Formula; Symmetry; System; Method; Remark; p-orbital spin population in the atom's PAW sphere [electrons]
tetragonal STO; -; iridium-for-titanium substitution, charge +1, spin 1, about C1 symmetry, nucleus: O with 1 Ir at 1.89 Å, 1 Ti at 2.11 Å and 3 Sr at 2.68 to 2.79 Å, 1.89 Å from the atom with the most spin; hybrid DFT (HSE06); some of the distortion may be the host's own; 0.200
monoclinic HfO2; P21/c; Sc on Hf's site next to interstitial H, charge +1, spin 1/2, about C1 symmetry, nucleus: O with 3 Hf at 2.05 to 2.13 Å, 2.72 Å from the atom with the most spin; hybrid DFT (HSE06); -; 0.035
h-BN; P63/mmc; Be on B's site next to C on B's site, at the measured lattice, charge -1, spin 1/2, about Cs symmetry, nucleus: N with 1 C at 1.36 Å, 1 B at 1.41 Å and 1 Be at 1.56 Å, 1.36 Å from the atom with the most spin; hybrid DFT (HSE06); -; -0.001
rutile germania; P42/mnm, No. 136; silicon–vacancy defect pair (Si_Ge–V_Ge), charge -2, spin 1, about C1 symmetry, nucleus: O with 3 Ge at 1.86 to 1.93 Å, 2.56 Å from the atom with the most spin; hybrid DFT (HSE06); -; 0.020
α-aluminum oxide; R-3c, No. 167; hafnium–vacancy defect pair (Hf_Al–V_O), charge -1, spin 1, about C1 symmetry, nucleus: O with 4 Al at 1.86 to 1.98 Å, 3.23 Å from the atom with the most spin; hybrid DFT (HSE06); the ground state is unsure; 0.023
wurtzite aluminum nitride; P63mc, No. 186; tantalum-for-aluminum substitution, charge -1, spin 3/2, about Cs symmetry, nucleus: N with 4 Al at 1.85 to 1.91 Å, 3.53 Å from the atom with the most spin; hybrid DFT (HSE06); sensitive to the k-mesh; 0.032
hafnium silicate (HfSiO4); I41/amd, No. 141; aluminum–phosphorus defect pair (Al_Si–P_Si), charge -1, spin 1/2, about C1 symmetry, nucleus: O with 1 P at 1.60 Å and 2 Hf at 2.24 to 2.27 Å, 1.6 Å from the atom with the most spin; hybrid DFT (HSE06); this charge is never the stable one; 0.014
beta-gallium(III) oxide; -; iron–lithium defect pair (Fe_Ga–Li_i), charge +1, spin 5/2, on the Ga site with 6 O at a mean 2.00 Å, about C1 symmetry, nucleus: O with 2 Ga at 1.83 to 1.96 Å and 1 Fe at 1.94 Å, 1.94 Å from the atom with the most spin; hybrid DFT (HSE06); -; 0.116
rutile tin dioxide; -; fluorine–indium defect pair (F_O–In_Sn), charge +1, spin 1/2, about Cs symmetry, nucleus: O with 2 Sn at 2.17 to 2.18 Å and 1 In at 2.29 Å, with the most spin; hybrid DFT (HSE06); -; 0.715
rutile (titanium dioxide); -; fluorine–magnesium defect pair (F_O–Mg_Ti), charge 0, spin 1/2, about C1 symmetry, nucleus: O with 3 Ti at 1.93 to 2.06 Å, 2.69 Å from the atom with the most spin, mean of 2 alike; hybrid DFT (HSE06); this charge is never the stable one; 0.033
β-silicon nitride; -; silver-for-silicon substitution, charge -2, spin 1/2, about Cs symmetry, nucleus: N with 3 Si at 1.72 to 1.75 Å, 4.58 Å from the atom with the most spin; hybrid DFT (HSE06); -; 0.019
monoclinic zirconium dioxide; -; carbon–niobium defect pair (C_O–Nb_Zr), charge 0, spin 1/2, on the O site with 4 Zr at a mean 2.21 Å, about C1 symmetry, nucleus: O with 3 Zr at 2.14 to 2.27 Å and 1 Nb at 2.33 Å, 2.63 Å from the atom with the most spin; hybrid DFT (HSE06); this charge is never the stable one; 0.022
HfZrO4; Pc; La on Zr's site next to N on O's site, polar orthorhombic phase, Hf and Zr in alternate (001) planes, charge +1, spin 1/2, on the O site with 2 Hf and 2 Zr at a mean 2.19 Å, about C1 symmetry, nucleus: O with 1 N at 1.35 Å, 1 Zr at 2.25 Å and 2 Hf at 2.33 to 2.45 Å, 1.35 Å from the atom with the most spin; hybrid DFT (HSE06); -; 0.177
sinoite (disilicon dinitride oxide); -; boron–phosphorus defect pair (B_Si–P_Si), charge -1, spin 1/2, about C1 symmetry, nucleus: O with 1 Si at 1.63 Å and 1 P at 1.65 Å, 1.65 Å from the atom with the most spin; hybrid DFT (HSE06); this charge is never the stable one; 0.065
quartz (silica); P3221, No. 154; sulfur–tin defect pair (S_O–Sn_Si), charge +3, spin 1/2, about C1 symmetry, nucleus: O with 2 Si at 1.62 Å, 2.86 Å from the atom with the most spin; hybrid DFT (HSE06); -; 0.014
zircon (ZrSiO4); -; phosphorus–vacancy defect pair (P_Si–V_Si), charge 0, spin 1/2, about Cs symmetry, nucleus: O with 1 O at 1.30 Å and 2 Zr at 2.15 to 2.85 Å, with the most spin, mean of 2 alike; hybrid DFT (HSE06); -; 0.412
hexagonal La2O3; P-3m1; Zr on La's site next to interstitial O, charge +2, spin 1/2, about C1 symmetry, nucleus: O with 1 Zr at 2.10 Å, 1 O at 2.41 Å and 3 La at 2.52 to 2.57 Å, 2.41 Å from the atom with the most spin; hybrid DFT (HSE06); -; 0.108
wurtzite GaN; P63mc; Ca on Ga's site next to Sc on Ga's site, charge 0, spin 1/2, about C1 symmetry, nucleus: N with 3 Ga at 1.96 to 1.99 Å and 1 Ca at 2.25 Å, with the most spin; hybrid DFT (HSE06); -; 0.508
cubic Y2O3; Ia-3; Ca on Y's site next to Ca on Y's site, charge -1, spin 1/2, on the Y site with 6 O at a mean 2.28 Å and the Y site with 6 O at a mean 2.28 Å, about C1 symmetry, nucleus: O with 3 Y at 2.24 to 2.27 Å and 1 Ca at 2.38 Å, 2.98 Å from the atom with the most spin; hybrid DFT (HSE06); this charge is never the stable one; 0.033
zincite (zinc oxide); -; copper–silicon defect pair (Cu_Zn–Si_Zn), charge +2, spin 1/2, about C1 symmetry, nucleus: O with 1 Cu at 1.89 Å and 3 Zn at 1.96 to 2.01 Å, 1.89 Å from the atom with the most spin; hybrid DFT (HSE06); -; 0.081